Computed values

| Crystal | Space group | Case | Method | Remark | Substitution energy [eV] |
|---|---|---|---|---|---|
| TiTaC2 | R-3m | Zr substituting for Ti, 1 in 7 | DFT (PBE) | doubtful: it includes the strain energy of another functional's geometry | 0.29 |
| trigonal NiCuS2 | P3m1, no. 156 | Zn incorporated on the Ni sublattice (Zn_Ni) (site 3 of 3), 1 in 9 | PET-OMat-S (machine-learned potential) | - | -0.20 |
| hexagonal CuCaP | P63/mmc, no. 194 | Si incorporated on the P sublattice (Si_P), 1 in 8 | DFT-LDA | doubtful: it includes the strain energy of another functional's geometry | 1.48 |
| tetragonal GaNO4 | I-4, no. 82 | Ge incorporated on the Ga sublattice (Ge_Ga), 1 in 4 | DFT (PBEsol) | - | 1.37 |
| hexagonal WTaN2 | P-6m2, no. 187 | O incorporated on the N sublattice (O_N), 1 in 18 | DFT (PBEsol) | - | -0.07 |
| monoclinic Ti5C2N3 | C2/m, no. 12 | W incorporated on the Ti sublattice (W_Ti) (next to 4 C and 2 N), 1 in 15 | DFT (PBE) | - | 2.03 |
| hexagonal Al3InC3 | P-6m2, no. 187 | Pb incorporated on the In sublattice (Pb_In), 1 in 4 | DFT (PBEsol) | - | 0.59 |
| hexagonal NbTa2N3 | P-62m, no. 189 | Bi incorporated on the Nb sublattice (Bi_Nb), 1 in 6 | MACE-MPA-0 (machine-learned potential) | - | 5.96 |
| orthorhombic ordered TaAs0.5P0.5 | Imm2, no. 44 | Ge incorporated on the P sublattice (Ge_P), 1 in 9 | DFT (PBE) | - | 1.67 |
| CuAu-type In0.5Ga0.5P | - | Sn incorporated on the Ga sublattice (Sn_Ga), 1 in 8 | MACE-MPA-0 (machine-learned potential) | - | 0.99 |
| monoclinic ordered In0.75Ga0.25N | Pm, no. 6 | Cd incorporated on the Ga sublattice (Cd_Ga), 1 in 4 | DFT-LDA | - | 3.07 |
| sinoite (Si2N2O) | - | Al incorporated on the Si sublattice (Al_Si), 1 in 12 | DFT (PBE) | doubtful: it includes the strain energy of another functional's geometry | 1.69 |